Computed values

Formula & Case & Theory & Remark & Energy change of the surface reaction, each species adsorbed on its own [eV] \\
\hline
the reaction Rh(acac)(cod)* + O* → Rh(acac)* + cyclo[CH(O)CH2CH2CHCHCH2CH2CH]* on Rh(211) & acac: acetylacetonate, cod: 1,5-cyclooctadiene & rev-vdW-DF2 & this method puts whole depositions too far uphill & 0.16 \\
reaction Ir(MeCp)(cod)* → Ir(cyclo[CCH2CH2CHCHCH2CH2CH])(MeCp)* + H* on Ir(111) precovered with 3.7 N per nm² & 1.61 nm² cell, cod: 1,5-cyclooctadiene & r2SCAN+rVV10//rev-vdW-DF2 & this method puts whole depositions too far uphill; an adsorbate's ring lies on the surface, and has nearly left its metal & -2.21 \\